Ba2 S6 Ti1 V1 (No. 164)
functional: DFT (r2SCAN)
remark: doubtful: it includes the strain energy of another functional's geometry
alloy formation enthalpy from the P63/mmc parent compounds BaTiS3 and BaVS3: 10.80 meV atom⁻¹